Co at the Mo(110)/TiN(111) coincidence interface with N-terminated TiN, 1 solute per 0.98 nm², 14:13 surface unit cell match, twist angle 0.8°, TiN strain 0.2% and -2.7% by RPBE (remark: not checked against measurements; an idealized interface, with no sites tried inside the TiN) -> min E_seg vs. substitutional solute in bulk Mo (E_seg < 0: segregation favored) -0.35 eV
As segregated at the Σ9 (114)[11̄0] symmetric tilt grain boundary in bcc Mo, solute concentration at the boundary of 1 atom/0.84 nm² by DFT-PBEsol (remark: the same calculation in r2SCAN missed its lab check) -> min E_seg vs. substitutional solute in bulk Mo (E_seg < 0: segregation favored) -1.45 eV